DFT results

formula  space group  theory  remark  maximum zone-center phonon frequency (no LO-TO splitting) [1/cm]
orthorhombic Pb3SnS3Se  Pmmm, #47  PET-OMAD-S (machine-learned potential)  without LO-TO splitting  193